Simulation summary

When V2O3(OH)2 in C2/m is calculated with r²SCAN+U+rVV10 and HSE06, the highest LO frequency of the IR-active modes is 3189 cm⁻¹.

We ran r2SCAN on LaRuGe in No. 129 and found that its superconducting critical temperature Tc at μ* = 0.10 is 2.5 K and its superconducting critical temperature Tc at μ* = 0.16 is 1.0 K.

We ran r²SCAN with spin–orbit coupling on conduction electrons in BaNb2O4 in No. 57 (remark: The undoped crystal's own electrons and holes change the coefficient by 10 μV/K or more up to 10¹⁸ per cm³ at 900 K, and the second set's often at heavier doping and lower temperature too. Those values hang on the gap, and on giving electrons and holes the same relaxation time. r2SCAN usually makes a gap too narrow. HSE06 gives these bands a gap of 1.46 eV) and found that its absolute Seebeck coefficient S(T = 600 K) at doping level N = 1e+18 cm⁻³ is -734 uV/K, its absolute Seebeck coefficient S(T = 600 K) at doping level N = 1e+19 cm⁻³ is -537 uV/K, its absolute Seebeck coefficient S(T = 600 K) at doping level N = 1e+20 cm⁻³ is -339 uV/K and its absolute Seebeck coefficient S(T = 600 K) at doping level N = 1e+21 cm⁻³ is -147 uV/K.

When MgSnSb2 in I-42d is calculated with r²SCAN with spin–orbit coupling (remark: The undoped crystal's own electrons and holes change the coefficient by 10 μV/K or more up to 10¹⁹ per cm³ at 900 K, and the second set's often at heavier doping and lower temperature too. Those values hang on the gap, and on giving electrons and holes the same relaxation time. r2SCAN usually makes a gap too narrow. HSE06 gives these bands a gap of 0.85 eV), the undoped a-axis Seebeck coefficient at 600 K is -256 uV/K, the undoped a-axis Seebeck coefficient at 900 K is -146 uV/K, the intrinsic c-axis thermopower at 600 K is -173 uV/K and the intrinsic c-axis thermopower at 900 K is -66 uV/K.

We ran r²SCAN+rVV10 on K2YbMgBi2 in No. 115 and found that its averaged K self-IFC is 21 N/m, its averaged Yb self-IFC is 88 N/m, its averaged Mg self-IFC is 48 N/m and its averaged Bi self-IFC is 68 N/m.

We ran r²SCAN+rVV10 on zinc phosphorus trisulfide (Zn2P2S6) in No. 12 (temp. 300 K) and found that its lattice heat conductivity is 1.5 W/m-K, its phonon thermal conductivity of the isotopically pure crystal is 1.5 W/m-K, its κ_lat (grain size 100 nm) is 1.1 W/m-K, its lattice thermal diffusivity is 0.84 mm²/s, its CV/V is 1.80 MJ/(m³ K) and its mode-heat-capacity-weighted average anharmonic linewidth as a percentage of frequency is 6.7.

When Hg2ZnTe3 in No. 9 is calculated with r²SCAN with spin–orbit coupling (remark: The undoped crystal's own electrons and holes change the coefficient by 10 μV/K or more up to 10¹⁹ per cm³ at 300 K, up to 10¹⁹ at 600 K and up to 10²⁰ at 900 K, and the second set's often at heavier doping and lower temperature too. Those values, of which some even have their sign reversed, hang on the gap, and on giving electrons and holes the same relaxation time. r2SCAN usually makes a gap too narrow. HSE06 gives these bands a gap of 0.38 eV), the S (undoped, third-best conducting axis, 300 K) is -70 uV/K, the S (undoped, third-best conducting axis, 600 K) is -67 uV/K and the S (undoped, third-best conducting axis, 900 K) is -63 uV/K.

We ran r²SCAN+rVV10 on ZrSe2S in P21/m and found that its specific heat cv at 298 K is 0.329 kJ/(kg K).

We ran r²SCAN+rVV10 on AlSiTe in No. 166 (temp. 300 K) and found that its median heat-carrier MFP is 100 nm, its median group velocity vg of the heat carriers is 2.5 km/s and its median τ of heat-carrying phonons is 53 ps.

We ran r2SCAN on Ba2TaO4 in I4/mmm and found that its ρ (I ∥ a) at 300 K is 27 uOhm cm and its resistivity parallel to c at 300 K is 68 uOhm cm.

We ran r2SCAN on Na3Ca2BiO6 in No. 70 (temp. 300 K) and found that its cutoff frequency for 50% of the phonon heat transport is 54 cm⁻¹ and its cutoff frequency for 90% of the phonon heat transport is 167 cm⁻¹.

We ran r²SCAN+rVV10 on Na2AgSb in No. 63 (temp. 300 K) and found that its a-axis lattice thermal conductivity of a single 100 nm grain is 0.81 W/m-K, its intragranular κ_lat along the b axis (grain size 100 nm) is 0.82 W/m-K and its phonon thermal conductivity in the c direction inside one 100 nm grain is 1.5 W/m-K.

When ZrHg3 in Pm-3m is calculated with r2SCAN, the phonon cutoff energy is 19 meV.

We ran r2SCAN on AgGe2As3 in No. 9 (temp. 300 K) (remark: metallic, and in good metals electrons carry most of the heat; the lattice part leaves out scattering by electrons, so may be too high) and found that its a-axis lattice thermal conductivity of a single 100 nm grain is 2.2 W/m-K, its intragranular κ_lat along the b axis (grain size 100 nm) is 1.8 W/m-K and its phonon thermal conductivity in the c direction inside one 100 nm grain is 2.2 W/m-K.

We ran r2SCAN on Ag2Zn3F8 in No. 12 (remark: without LO-TO splitting) and found that its maximum zone-center phonon frequency (no LO-TO splitting) is 442 cm⁻¹.

When electrons in SrSn3Te4 in P4/mmm is calculated with HSE06 with spin–orbit coupling, the absolute Seebeck coefficient S(T = 600 K) at doping level N = 1e+18 cm⁻³ is -267 uV/K, the absolute Seebeck coefficient S(T = 600 K) at doping level N = 1e+19 cm⁻³ is -216 uV/K and the absolute Seebeck coefficient S(T = 600 K) at doping level N = 1e+20 cm⁻³ is -132 uV/K.

When the Ca 2p photoelectron line of Ca2Pt2Al in No. 15 (reference: calcium, in space group 225) is calculated with r2SCAN, the binding energy relative to the Fermi level is 345.50 eV, the core-level shift is -0.70 eV, the core-level shift in the initial-state approximation is -1.32 eV and the final-state screening contribution to the chemical shift is 0.62 eV.

When Zn2GeS4 in No. 121 is calculated with r2SCAN, the heat of formation is -0.7 eV/atom.

We ran r²SCAN with spin–orbit coupling on conduction electrons in ZnBe3O4 in No. 121 and found that its maximum PF/τ at 300 K is 2.8 ×10¹⁰ W/(m K² s), its maximum PF/τ at 600 K is 7.7 ×10¹⁰ W/(m K² s) and its maximum PF/τ at 900 K is 14 ×10¹⁰ W/(m K² s).

When CuInTeS in No. 9 is calculated with r²SCAN+rVV10, the root-mean-square displacement of copper atoms along a at 298 K is 0.136 angstrom, the b-axis RMS displacement of Cu at 298 K is 0.134 angstrom, the root mean square atomic displacement (Cu, ∥ c, 298 K) is 0.127 angstrom, the root-mean-square displacement of indium atoms along a at 298 K is 0.116 angstrom, the b-axis RMS displacement of In at 298 K is 0.113 angstrom and the root mean square atomic displacement (In, ∥ c, 298 K) is 0.115 angstrom.

We ran r2SCAN on La3ONSe2 in No. 12 and found that its heat of formation is -2.6 eV/atom.

We ran HSE06 with spin–orbit coupling on holes in the valence band of CaAgVO4 in No. 62 and found that its absolute Seebeck coefficient S(T = 900 K) at doping level N = 1e+18 cm⁻³ is 812 uV/K, its absolute Seebeck coefficient S(T = 900 K) at doping level N = 1e+19 cm⁻³ is 613 uV/K, its absolute Seebeck coefficient S(T = 900 K) at doping level N = 1e+20 cm⁻³ is 415 uV/K and its absolute Seebeck coefficient S(T = 900 K) at doping level N = 1e+21 cm⁻³ is 217 uV/K.

When Ba3Sr3As4P2 in P-62m (at 600 K) is calculated with r²SCAN+rVV10, the percentage ratio of third-order to harmonic forces under classical thermal sampling is 30, the percentage of the inverse lifetime of heat-carrying phonons due to four-phonon collisions is 10 and the coherence contribution to lattice thermal conductivity in percent is 12.

We ran HSE06 with spin–orbit coupling on holes in Mg3SeS2 in Immm and found that its absolute Seebeck coefficient S(T = 300 K) at doping level N = 1e+18 cm⁻³ is 579 uV/K, its absolute Seebeck coefficient S(T = 300 K) at doping level N = 1e+19 cm⁻³ is 381 uV/K, its absolute Seebeck coefficient S(T = 300 K) at doping level N = 1e+20 cm⁻³ is 187 uV/K and its absolute Seebeck coefficient S(T = 300 K) at doping level N = 1e+21 cm⁻³ is 47 uV/K.

When holes in Cs3AuGe4 in Pmmn is calculated with r²SCAN with spin–orbit coupling (remark: The undoped crystal's own electrons and holes change the coefficient by 10 μV/K or more up to 10¹⁸ per cm³ at 900 K, and the second set's often at heavier doping and lower temperature too. Those values hang on the gap, and on giving electrons and holes the same relaxation time. r2SCAN usually makes a gap too narrow. HSE06 gives these bands a gap of 1.24 eV), the absolute Seebeck coefficient S(T = 600 K) at doping level N = 1e+18 cm⁻³ is 690 uV/K, the absolute Seebeck coefficient S(T = 600 K) at doping level N = 1e+19 cm⁻³ is 492 uV/K, the absolute Seebeck coefficient S(T = 600 K) at doping level N = 1e+20 cm⁻³ is 296 uV/K and the absolute Seebeck coefficient S(T = 600 K) at doping level N = 1e+21 cm⁻³ is 122 uV/K.

We ran r2SCAN on SmRuAsO in No. 129 and found that its heat of formation is -2.1 eV/atom.

When Sc(TeO3)F in No. 52 is calculated with r2SCAN, the minimum Te–O interatomic distance is 1.86 angstrom, the minimum Sc–F interatomic distance is 2.02 angstrom and the minimum Sc–O interatomic distance is 2.03 angstrom.

We ran r2SCAN on CaTe2O5 in P21/c and found that its electron Fröhlich coupling constant is 3.56, its conduction-band polaron binding energy is 178 meV, its polaron mass for electrons is 2.2 m0, its dimensionless Fröhlich hole–phonon coupling constant is 6.65 and its average LO phonon energy is 47 meV.

When AgInSeS in No. 9 is calculated with r²SCAN+rVV10 and r²SCAN, the strongest IR peak position is 311 cm⁻¹, the absolute infrared intensity of the most intense band is 194 km/mol, the total intensity of the IR-active modes is 859 km/mol and the highest LO frequency of the IR-active modes is 336 cm⁻¹.

When Sr4CaO5 in No. 87 is calculated with r2SCAN, the averaged Sr self-IFC is 131 N/m, the averaged Ca self-IFC is 111 N/m and the averaged O self-IFC is 95 N/m.

When Hf2Ga in I4/mcm is calculated with PBEsol with spin–orbit coupling, the temperature coefficient of resistivity at 300 K is 0.35 % per K, the resistivity ρ at T = 77 K is 6.9 uOhm cm, the ρ_wire (8 nm, 300 K, best of three axes) is 28 uOhm cm, the current-weighted carrier mean free path ℓ (300 K) is 3.5 nm, the τ_Drude (300 K) is 8.1 fs and the electronic part of the thermal conductivity at 300 K derived from the electrical resistivity via the W–F law is 20 W/m-K.

When holes in CsSr2Nb3O10 in P4/mmm is calculated with r²SCAN with spin–orbit coupling, the maximum PF/τ at 300 K is 20 ×10¹⁰ W/(m K² s), the maximum PF/τ at 600 K is 37 ×10¹⁰ W/(m K² s) and the maximum PF/τ at 900 K is 46 ×10¹⁰ W/(m K² s).